Simulation summary

| Formula | Symmetry | Functional | Result |
|---|---|---|---|
| silicon ditelluride | I-42d | r2SCAN+rVV10 and r2SCAN | phonon frequency ω of the mode with the highest Raman intensity 132 1/cm; Raman peak area percent (strongest line) 56; Raman efficiency dS/dΩ of the most intense line 11000 ×10⁻⁹ per cm per sr; combined scattering efficiency of all Raman-active modes 19000 ×10⁻⁹ per cm per sr; ⟨ε_∞⟩ 8.14 |
| NiAs-type manganese antimonide | - | DFT-r2SCAN | phonon frequency ω of the mode with the highest Raman intensity 113 1/cm |
| VZn2IO7 | Pc | DFT-r2SCAN | phonon frequency ω of the mode with the highest Raman intensity 862 1/cm; Raman peak area percent (strongest line) 14; Raman efficiency dS/dΩ of the most intense line 340 ×10⁻⁹ per cm per sr; combined scattering efficiency of all Raman-active modes 2400 ×10⁻⁹ per cm per sr; ⟨ε_∞⟩ 4.30 |
| aluminum niobate | Pnc2 | DFT-r2SCAN | phonon frequency ω of the mode with the highest Raman intensity 764 1/cm; Raman peak area percent (strongest line) 29; Raman efficiency dS/dΩ of the most intense line 320 ×10⁻⁹ per cm per sr; combined scattering efficiency of all Raman-active modes 1100 ×10⁻⁹ per cm per sr; ⟨ε_∞⟩ 4.68 |
| SeS2 | P1 | r2SCAN+rVV10 and r2SCAN | phonon frequency ω of the mode with the highest Raman intensity 181 1/cm; Raman peak area percent (strongest line) 20; Raman efficiency dS/dΩ of the most intense line 2100 ×10⁻⁹ per cm per sr; combined scattering efficiency of all Raman-active modes 10000 ×10⁻⁹ per cm per sr; ⟨ε_∞⟩ 5.18 |
| zinc arsenate | P21/c | DFT-r2SCAN | phonon frequency ω of the mode with the highest Raman intensity 852 1/cm; Raman peak area percent (strongest line) 38; Raman efficiency dS/dΩ of the most intense line 210 ×10⁻⁹ per cm per sr; combined scattering efficiency of all Raman-active modes 550 ×10⁻⁹ per cm per sr; ⟨ε_∞⟩ 3.17 |
| MgHg3S4 | P-43m | r2SCAN+rVV10 and r2SCAN | phonon frequency ω of the mode with the highest Raman intensity 143 1/cm; Raman peak area percent (strongest line) 93; Raman efficiency dS/dΩ of the most intense line 2600 ×10⁻⁹ per cm per sr; combined scattering efficiency of all Raman-active modes 2800 ×10⁻⁹ per cm per sr; ⟨ε_∞⟩ 7.18 |
| alpha-aluminum fluoride | - | DFT-r2SCAN | phonon frequency ω of the mode with the highest Raman intensity 188 1/cm; Raman peak area percent (strongest line) 93; Raman efficiency dS/dΩ of the most intense line 13 ×10⁻⁹ per cm per sr; combined scattering efficiency of all Raman-active modes 14 ×10⁻⁹ per cm per sr; ⟨ε_∞⟩ 1.93 |